compound & symmetry & case & functional & remark & result \\
\hline
amorphous Ga-Zn oxide (Ga:Zn = 1:2) & - & Ga atom (bonded to 4 O; 3.63 Å from the defect) at an O vacancy holding one H (charge +1; as H on metal; the missing O was bonded to 2 Ga and 2 Zn; nearest metals Ga at 1.7 Å, Zn at 2.5 Å, Zn at 2.7 Å, Zn at 3.4 Å and Ga at 3.6 Å) & r2SCAN meta-GGA & such values missed their lab check; a learned potential made the glass; includes a lasting rearrangement of the glass & ⁷¹Ga quadrupolar coupling constant C_Q 19.0 MHz; EFG asymmetry parameter η 0.74 \\
bcc Ta & - & substitutional Rh ($\mathrm{Rh_{Ta}}$) & r2SCAN meta-GGA & the same calculation in PBEsol missed its lab check & principal value of the isotropic elastic dipole tensor, P (positive = expansive) -6.8 eV \\
InGaZnO$_{4}$ in a low-density amorphous state at 4.75 g/cm³ & - & In atom (bonded to 5 O; 3.13 Å from the defect) at interstitial H (charge -1; as a hydroxyl; nearest metals Ga at 2.3 Å, In at 2.6 Å, Zn at 3.0 Å, Ga at 3.1 Å and In at 3.1 Å) & r2SCAN meta-GGA & such values missed their lab check, which had only other elements; a learned potential made the glass; metals trap two of the electrons, and in HSE06 such forms are almost never as stable as charge +1 & indium-115 quadrupolar coupling C_Q 206 MHz; EFG asymmetry parameter η 0.75 \\
amorphous InGaZnO_x (In/Ga/Zn molar ratio 2/1/2) & - & O atom (bonded to 3 In and 1 Ga at 2.14 to 2.28 Å), pristine, quenched model 4 & r²SCAN with semicore states & such values missed their lab check; a learned potential made the glass & ¹⁷O NMR quadrupolar coupling parameter C_Q 3.03 MHz \\
gas-phase dissociation n-C4F9 → n-C3F7 + CF2 & - & parent molecule: nonafluorobutyl radical & B2GP-PLYP-D3(BJ)//ωB97X-D3(BJ) & not checked against measurements & bond dissociation energy (BDE) at 0 K 2.22 eV \\
aminated monoclinic HfO2(001), with 3.8 bridging NH2 and 3.8 bridging OH per nm² & - & etch step *Hf + *OH + HCl(g) + H2O(g) → *Hf-Cl + H2O(g) + H2O(g) (HCl turning OH into H2O, with H2O as the proton's relay), 1.06 nm² cell & rev-vdW-DF2//r²SCAN+rVV10 & not checked against measurements; other bonds change too; the surface is metastable, as it has a lower form & reaction energy ΔE = E(separated products) − E(separated reactants) 0.74 eV; reaction energy to the adsorbed products, referenced to the separated reactants, excluding desorption -1.61 eV; ΔE$_{des}$ for both gaseous products 2.35 eV \\
gas-phase EI fragmentation pathway SnOF + e⁻ → SnF + O⁺ + 2e⁻ & - & - & r²SCAN-D4//ωB97X-D3(BJ) & not checked against measurements & thermochemical threshold E$_{th}$(0 K) 17.30 eV \\
clean NiAl(110) surface & - & intact adsorbed WCl5, surface coverage 1.08 nm⁻² & r²SCAN on r²SCAN+rVV10 geometries & - & work function after adsorption 5.70 eV \\
the product complex of the gas-phase protolysis Ir(C2H4)2Cp + HI → Ir(C2H4)2I + CpH & - & singlet & ωB97X-D3(BJ) & - & S − S(separated reactants) at 298 K and 1 bar -164.1 J/(mol K); Hirshfeld partial charge summed over the first reactant's atoms 0.22 e \\
amorphous InGaZnO_x (In/Ga/Zn molar ratio 5/1/6) & - & In atom (with a share of the trapped electrons; neighbours O at 2.10, 2.23, 2.31 and 2.47 Å; nearest metal Zn at 2.65 Å; 2.6 Å from the defect) at interstitial H (charge -1; as a hydroxyl; nearest metals Zn at 2.5 Å, In at 2.6 Å, In at 2.6 Å, Ga at 2.7 Å and Zn at 2.9 Å) & HSE06 ΔSCF on r²SCAN geometries & not checked against measurements; a learned potential made the glass; it may ionize in a larger cell; metals trap two of the electrons, and in HSE06 such forms are almost never as stable as charge +1; without the cell's charged background, about 0.2 eV higher per unit of positive charge & In 3d chemical shift in binding energy, referenced to the average of all In sites in the defect-free film -0.69 eV \\
Ga$_{2}$O$_{3}$ in the amorphous state & - & O atom (bonded to 3 Ga; 3.82 Å from the defect) at interstitial H (charge +1; as a hydroxyl; nearest metals Ga at 2.4 Å, Ga at 2.5 Å, Ga at 2.6 Å, Ga at 2.6 Å and Ga at 2.7 Å) & HSE06 on r²SCAN geometries & such values missed their lab check; a learned potential made the glass & ¹⁷O NMR quadrupolar coupling parameter C_Q 5.48 MHz \\
breakdown of Mo(C$_{2}$H$_{5}$)F$_{4}$ already adsorbed on molybdenum (110) into MoF$_{4}$* and C$_{2}$H$_{5}$* & - & - & harmonic transition-state theory on RPBE//rev-vdW-DF2 & DFT didn't follow the whole path & base-10 logarithm of the forward reaction rate constant in s⁻¹ at 200 °C 11.7; base-10 logarithm of the forward reaction rate constant in s⁻¹ at 300 °C 12.0; base-10 logarithm of the forward reaction rate constant in s⁻¹ at 400 °C 12.2; lg(k$_{rev}$/s⁻¹) at 300 °C, site-normalised, unit coverages 5.7 \\
substitutional P on the Si site 2.8 Å below the Si/Ti-terminated C54-TiSi$_{2}$(131) surface & - & c > b > a cell setting & rev-vdW-DF2 & - & height of P relative to the top atomic plane of the clean surface -2.79 Å; displacement Δr of P from its nominal lattice site 0.04 Å; shortest P–Si distance 2.50 Å; shortest P–Ti distance 2.50 Å; partial charge on P from Bader analysis -1.08 e; Δr$_{max}$ (host atoms) 0.08 Å \\
oxygen atom transfer between WOCl$_{4}$ and CO to give WCl$_{4}$ and CO$_{2}$ in the gas phase & - & - & transition-state theory with Eckart tunneling on r²SCAN-D4//ωB97X-D3(BJ) & the same calculation in ωB97M-V missed its lab check on rates; part of the path wasn't followed, so the barrier may be higher; needs a change of spin, so may be far slower; a far lower saddle may exist; strong spin-orbit coupling is left out & decadic logarithm of the infinite-pressure rate coefficient in cm³ s⁻¹ molecule⁻¹ for the singlet route at 100 °C -31.6; decadic logarithm of the infinite-pressure rate coefficient in cm³ s⁻¹ molecule⁻¹ for the singlet route at 200 °C -27.8; decadic logarithm of the infinite-pressure rate coefficient in cm³ s⁻¹ molecule⁻¹ for the singlet route at 300 °C -25.3; decadic logarithm of the infinite-pressure rate coefficient in cm³ s⁻¹ molecule⁻¹ for the singlet route at 400 °C -23.5 \\
reaction Si(GeH$_{3}$)Cl$_{3}$(g) + e⁻ → SiCl$_{3}$(g) + GeH$_{3}$⁺(g) + 2e⁻ & - & - & PBE0-D3(BJ)//ωB97X-D3(BJ) & not checked against measurements & thermochemical threshold E$_{th}$(0 K) 11.09 eV \\
aqueous conversion of [Hf(OH)3(H2O)4]⁺ (pentagonal bipyramidal, singlet) to [Hf(OH)3(H2O)3]⁺ (octahedral, singlet) & - & stoichiometry completed with H₂O(l) & ωB97M-V/SMD//B3LYP-D4 with 12 explicit outer waters and a learned potential's vibrations & not checked against measurements; unsure by about 10 kJ/mol & standard free energy change ΔG° at 25 °C 6.0 kJ/mol \\
tetragonal ZrO$_{2}$ & - & Ce atom occupying a Zr lattice site ($\mathrm{Ce_{Zr}}$), chemical potentials referenced to the elemental phases & r²SCAN with HSE06 band edges & not checked against measurements & defect formation energy E^f for a mid-gap Fermi level 0.51 eV; stable charge state q at midgap E$_{F}$ 0.00 e \\
hcp Ru(10-10) roughened by 0.5 monolayer of its own atoms on random lattice sites & - & mean of 2 samples, cut with its top layer 0.78 Å above the next, 92 Å² surface cell & PBEsol + Boltzmann transport & the same calculation in r2SCAN missed its lab check & diffuse scattering fraction 1 - p (0 for specular scattering) 0.831; one surface's contribution to (ρ − ρ$_{0}$)d in a thick film, averaged over all current directions 5.63 μΩ cm nm; (ρ − ρ$_{bulk}$)·d per surface of a thick film, current parallel to [1$\bar{2}$10] 7.79 μΩ cm nm; (ρ − ρ$_{bulk}$)·d per surface of a thick film, current parallel to [0001] 3.49 μΩ cm nm \\
α-cristobalite SiO$_{2}$(101) surface with 4.9 single silanols/nm² & - & etch step (*O)3SiH + HF(g) + H2O(g) → (*O)2SiHF + *OH + H2O(g) (HF breaking the Si-O back bond, with H2O as the proton's relay), periodic slab with a lateral area of 1.63 nm² & r²SCAN+rVV10 & this method missed its lab check on barriers & barrier height ΔE‡ above the adsorbed pre-reaction complex 1.12 eV; barrier height relative to the separated reactants -0.24 eV; reverse barrier height measured from the adsorbed product state 0.31 eV \\
amorphous In-Ga-Zn oxide (In:Ga:Zn = 4:2:3) & - & O atom (bonded to 1 In, 1 Ga and 1 Zn at 1.84 to 2.22 Å), defect-free, quenched sample 1 & r²SCAN with semicore states & such values missed their lab check; a learned potential made the glass & ¹⁷O NMR quadrupolar coupling parameter C_Q 5.84 MHz \\
Cu monomer on Co(0001) with a quarter of the first-layer atoms replaced by W & - & - & transition-state theory on RPBE & not checked against measurements; the added element's arrangement is assumed & site-to-site jump frequency per path along the easiest direction at 25 °C 1.6e+09 s⁻¹; site-to-site jump frequency per path along the easiest direction at 100 °C 6.4e+09 s⁻¹; site-to-site jump frequency per path along the easiest direction at 250 °C 3.1e+10 s⁻¹; site-to-site jump frequency per path along the easiest direction at 400 °C 7.4e+10 s⁻¹ \\
the gas-phase dissociative electron attachment e⁻ + SiMeCl → SiMe⁻ + Cl & - & - & B2GP-PLYP-D3(BJ)//ωB97X-D3(BJ) & not checked against measurements & thermochemical threshold E$_{th}$(0 K) 3.73 eV \\
amorphous SiOC (9 at.% C, no H, modeled as Si$_{42}$C$_{10}$O$_{64}$) & - & reaction Si-O + H2O → Si-OH + H-O of one molecule with one Si-O bond, at a typical Si–O–Si linkage of 139°, breaking bond 1.63 Å, target Si bonded to 3 O and 1 C, leaving O to 2 Si & rev-vdW-DF2 on r²SCAN+rVV10 geometries & barely checked against measurements; the glass is a bond-switching model; other bonds change too; probably about 0.2 eV too low, to judge by coupled cluster on molecules; the highest of 3 saddles; includes the molecule's move from another atom, where it may react more easily & activation barrier ΔE‡ referenced to the molecule's most stable precursor state at the bond 1.36 eV \\
Al2Lu & Fd-3m & interstitial Lu, having pushed one Al off its site & r2SCAN meta-GGA & - & relaxation volume V$_{rel}$ calculated with a supercell of 192 lattice sites 42.0 Å³; shortest defect–Al distance 2.85 Å \\